DFT results

NH3-assisted hydrolysis of the Si–N bond in the SiCN cluster model Si(CH3)(OH)2-NHSiH3 in aqueous solution, 3 additional explicit H₂O, etchant at 1 mol L⁻¹, associative reaction path by ωB97M-V/SMD//B3LYP-D4 (remark: this method missed its lab check) → electronic energy of the product complex relative to the separated reactants -79.7 kJ/mol
Si0.5Ge0.5(100)-(2×1), with one Cl on each dimer atom, C atom (bonded to 3 H and N; C-N 1.45 Å; one of 6 alike) of intact adsorbed Hf(NMe2)4, coverage 0.82 per nm² by r2SCAN ΔSCF on r2SCAN+rVV10 geometries (remark: not checked against measurements; one random arrangement of the alloy; at best metastable, as a reacted form is lower) → core-level C 1s binding-energy shift (relative to C bonded to 3 H and N in gaseous Hf(NMe2)4, a mean over 8 such atoms) 0.11 eV, initial-state part of the C 1s shift (relative to C bonded to 3 H and N in gaseous Hf(NMe2)4, a mean over 8 such atoms) 1.19 eV, final-state (screening) part of the C 1s shift (relative to C bonded to 3 H and N in gaseous Hf(NMe2)4, a mean over 8 such atoms) -1.08 eV
a-In-Ga-O (cation ratio In:Ga = 1:2), In atom (with a share of the trapped electrons; neighbours O at 2.12, 2.14, 2.14, 2.15 and 2.40 Å; nearest metal Ga at 2.68 Å; 2.22 Å from the defect) at an O vacancy (charge 0; the missing O was bonded to 1 In and 2 Ga; nearest metals Ga at 1.2 Å, In at 2.2 Å, Ga at 2.6 Å, Ga at 2.8 Å and Ga at 3.5 Å) by r2SCAN meta-GGA (remark: not checked against measurements; a learned potential made the glass; with the core hole its sign may differ) → initial-state In 1s binding-energy shift (relative to its element's mean in the defect-free film) -0.46 eV, initial-state In 1s binding-energy shift (relative to the same atom without the defect) 0.19 eV
adsorbate-free MgO(100), ordered monolayer of the sulfonic acid C4H10O3S (R-SO3H → RSO3* + H*, R = butyl, H* on a surface anion), surface density 3.25 molecules per nm², 2 in each cell by optB88-vdW on rev-vdW-DF2 geometries (remark: not checked against measurements) → reaction energy per molecule (from the uncoated surface and the gas, negative if favourable) -2.55 eV
Ga_Zn-doped Zn2SnO4 (P4122) at 12.5% site fraction, 3.1×10²¹ Ga/cm³, periodically repeated neutral dopants, site with 6 O neighbors and point symmetry 2, r2SCAN lattice constants of the pristine host, no SOC by r2SCAN meta-GGA (remark: the same calculation in HSE06 missed its lab check; another form is close in energy, and other methods may prefer it) → optical effective mass along c (undoped host with as many electrons in rigid bands) 0.580 m_e, optical effective mass perpendicular to c (undoped host with as many electrons in rigid bands) 0.596 m_e
amorphous SiO2 surface bearing 4.1 OH groups per nm², reaction O-H* + O-Sb(OEt)2* → (O)2Sb(OEt)* + EtOH (later ligand exchange; following O-H* + Sb(OEt)3 → O-Sb(OEt)2* + EtOH; the grafted Sb is bonded to one O of the surface), 1.45 nm² slab cell by RPBE//r2SCAN+rVV10 (remark: not checked against measurements; one patch of a glass that a learned potential made) → reaction energy (to the separated products) -0.18 eV, reaction energy (to the adsorbed products, before desorption) 0.27 eV, desorption energy of the gaseous product -0.45 eV
elementary step (CH3)2NNH2* → CH3N(CH2)NH2* + H* on the Ru(0001) surface precovered by 3.1 Me-amd nm⁻², 1.59 nm² cell, Me-amd: N,N'-dimethylacetamidinate by harmonic transition-state theory on rev-vdW-DF2 (remark: this method missed its lab check on clean surfaces' barriers; any barrier to entering the layer is left out; may be too fast, as any rise to the separated fragments isn't counted) → log10 of the reaction probability per collision from the gas (300 °C, if the layer doesn't block it) -6.2
a-In-Ga-O (cation ratio In:Ga = 1:5), O atom (neighbours Ga at 1.95 Å (which has 3 O), Ga at 2.00 Å (5 O), In at 2.10 Å (3 O), In at 2.58 Å (5 O); 2.59 Å from the defect) at an O vacancy holding one H (charge -1; as H on metal; the missing O was bonded to 1 In and 2 Ga; nearest metals In at 1.8 Å, Ga at 2.0 Å, Ga at 2.2 Å, Ga at 3.3 Å and Ga at 3.5 Å) by r2SCAN meta-GGA (remark: such values missed their lab check; a learned potential made the glass; metals trap two of the electrons, and in HSE06 such forms are almost never as stable as charge +1) → quadrupole coupling C_Q of ¹⁷O 4.44 MHz, field-gradient asymmetry η 0.39
amorphous mixed oxide of indium, gallium and zinc in the atomic proportions 4:1:1, metal with a share of the trapped electrons at interstitial H (charge -1; with two electrons trapped on metals) by r2SCAN meta-GGA (remark: such values missed their lab check, which had only other elements; a learned potential made the glass; some sites may ionize in a larger cell; some sites aren't minima in HSE06; most sites include a lasting rearrangement of the glass; most sites are probably less stable than at charge +1) → size of the quadrupole coupling C_Q of ¹¹⁵In (mean over the 9 sites where it's bonded to 5 O) 211 MHz
Ti2N (P42/mnm), Cl trapped at a vacancy of N, Cl next to 6 Ti by r2SCAN meta-GGA (remark: not checked against measurements; the lowest interstitial has a host atom off its site, which may take a high barrier to reach; in the undisturbed crystal it would dissolve less, bind to vacancies more strongly and perhaps move faster) → binding energy of interstitial Cl to the vacancy (positive if they attract, without zero-point energy) 1.91 eV, binding energy of interstitial Cl to the vacancy (positive if they attract, with zero-point energy) 1.91 eV
an O vacancy with added H and OH near the interface of amorphous SiO2 on monolayer MoS2, 1.8 Å into the amorphous SiO2 from interface 1 by r2SCAN+rVV10 (remark: one site in one model; includes a wider rearrangement of the stack; a lower structure may be missing; not checked against measurements) → binding energy (positive if bound) relative to a free H atom and a free OH radical (Fermi level at the VBM of monolayer MoS2) 7.78 eV
amorphous mixed oxide of indium, gallium and zinc in the atomic proportions 10:1:1, Zn atom (bonded to 4 O; 3.17 Å from the defect) at an O vacancy with one H 2.6 Å away (charge -1; as H on metal; the missing O was bonded to 3 In; the metals nearest to the vacant site are In at 1.9 Å, In at 2.2 Å, In at 2.3 Å, In at 2.9 Å and Zn at 3.2 Å) by LAK on r2SCAN geometries (remark: such values missed their lab check; a learned potential made the glass; it may ionize in a larger cell; metals trap two of the electrons, and in HSE06 such forms are almost never as stable as charge +1) → quadrupole coupling C_Q of ⁶⁷Zn -18.2 MHz
bulk MnCl2 (R-3m), etch reaction MnCl2(s) + H2(g) → MnHCl(g) + HCl(g) by rev-vdW-DF2//r2SCAN+rVV10 (remark: only r2SCAN+rVV10 has a lab check's verdict) → overall reaction energy per atom removed 3.62 eV
bare (111)-oriented copper surface, Cl atom (bonded to 3 Cu of the surface) of the adsorbed product of the step AlCl3 → AlCl2* + Cl*, θ = 1.14 nm⁻² by r2SCAN+rVV10 (remark: the product may have lower forms) → shortest bond length Cl-Cu (to the surface) 2.35 Å, longest bond length Cl-Cu (to the surface) 2.36 Å, height above the adsorbate-free surface's top heavy atom 1.9 Å
C on Ga's site with added H near the interface of Al2O3 on cation-terminated In0.5Ga0.5As(001), 2.9 Å into the In0.5Ga0.5As from interface 1, the upper cation-terminated (001) face of In0.5Ga0.5As against Al2O3 by HISS (remark: one site in one model; the defect moves or rebonds away from this site; not checked against measurements) → binding energy (positive if bound) relative to a free H atom (charge +2 before and after) 3.67 eV
sphalerite (ZnS), silver-hydrogen pair (Ag_Zn–H_i), net charge 0 e by r2SCAN meta-GGA (remark: such values missed their lab check, which had only other elements) → initial-state S 2p binding-energy shift from the perfect crystal (one atom 2.4 Å from the defect's centre) 0.86 eV, initial-state S 2p binding-energy shift from the perfect crystal (mean over 3 atoms 2.7 Å from the defect's centre) -0.30 eV, initial-state Zn 2p binding-energy shift from the perfect crystal (mean over 3 atoms 3.7 Å from the defect's centre) 0.21 eV, initial-state Zn 2p binding-energy shift from the perfect crystal (one atom 3.9 Å from the defect's centre) -0.08 eV, initial-state Zn 2p binding-energy shift from the perfect crystal (mean over 3 atoms 4.1 Å from the defect's centre) -0.09 eV, initial-state S 2p binding-energy shift from the perfect crystal (mean over 3 atoms 4.7 Å from the defect's centre) -0.03 eV
adsorbate-free GaN(10-10), ordered monolayer of the thiol C4H10S (R-SH → RS* + H*, R = butyl, H* on a surface anion), surface density 2.43 molecules per nm², 2 in each cell by r2SCAN+rVV10 on rev-vdW-DF2 geometries (remark: this kind of calculation missed its lab check; such changes were mostly too negative) → change in work function on coating (the step in the vacuum level, with no band bending) -0.85 eV
SiBrCl* → SiBr* + Cl* on the Sc/Si-terminated ScSi(010) surface (lattice constants c < a < b) by harmonic transition-state theory on RPBE//rev-vdW-DF2 (remark: an adsorbate has partly split; the barrier may be far too high, as the path may not begin at the reactant's lowest pose; the saddle is mainly another motion than the bond's breaking) → log10 of the backward rate constant in s⁻¹ (300 °C, per site at unit coverages) -2.6
the first intermediate in the aqueous oxidation of the Si-Si bond of Si(SiH3)F2-SiH3 (a cluster model of silicon) by H2O2, 1 further explicit water, etchant at 1 mol/L, multistep oxidation; at this point: adduct by B3LYP-D4/C-PCM → Si-Si distance (bond to the leaving group) 2.350 Å, Si-O distance (new bond) 1.845 Å, angle between the new bond and the bond to the leaving group 116 degrees
interstitial O impurity in the subsurface of Rh(211) (stepped), O coverage of 1.4 atoms/nm², most favorable site at most 2.15 Å beneath the surface by rev-vdW-DF2 → vibrational frequency of O in the fixed host (lowest of three modes) 301 cm⁻¹, vibrational frequency of O in the fixed host (middle of three modes) 341 cm⁻¹, vibrational frequency of O in the fixed host (highest of three modes) 610 cm⁻¹
Si2CN4 (Aea2), potassium dopant on a carbon site by DD-RSH-CAM (remark: this charge state isn't settled) → distance from the K atom to its nearest neighbour, N (charge +3) 2.90 Å, displacement of the K atom from the lattice site (charge +3) 1.58 Å, distance from the K atom to its nearest neighbour, N (charge +2) 2.76 Å, displacement of the K atom from the lattice site (charge +2) 1.35 Å, distance from the K atom to its nearest neighbour, N (charge +1) 2.53 Å, displacement of the K atom from the lattice site (charge +1) 1.22 Å
amorphous mixed oxide of indium, gallium and zinc in the atomic proportions 1:3:6, Zn atom (neighbours O at 1.95, 1.98 and 2.12 Å; H at 1.57 Å; nearest metal Zn at 2.58 Å; 1.57 Å from the defect) at interstitial H (charge -1; as H on metal; nearest metals Zn at 1.6 Å, Zn at 1.8 Å, Zn at 2.6 Å, Ga at 2.9 Å and Ga at 3.4 Å) by r2SCAN meta-GGA (remark: such values missed their lab check; a learned potential made the glass; usually not the lowest form at this charge; includes a lasting rearrangement of the glass) → quadrupole coupling C_Q of ⁶⁷Zn -24.5 MHz, field-gradient asymmetry η 0.83
reaction AlCpI* → AlI* + (Cp)* on Al-terminated Ni2Al3(10-11) by r2SCAN+rVV10//rev-vdW-DF2 (remark: the same calculation in rev-vdW-DF2 missed its lab check; the barrier may be far too high, as the top wasn't joined to the reactant; no saddle, as the path falls straight to the products) → energy of the proposed path's top above the adsorbed reactant 0.26 eV
Langmuir–Hinshelwood step IrCl3* + B* → IrCl2* + BCl* on the (111) surface of Ir precovered with 21.3 B per nm², simulation cell of 1.03 nm² in the surface plane by RPBE//rev-vdW-DF2 (remark: the surface itself rearranges; it may split as it lands; the saddle has no imaginary mode on a rigid slab; the layer rearranges into a higher form than its reference, and a lower one may exist; the search may have missed a lower arrangement of the layer; the barrier may be too low, as DFT didn't follow the whole path; the top lies below the separated reactants or products) → activation barrier from the separately adsorbed reactants -0.11 eV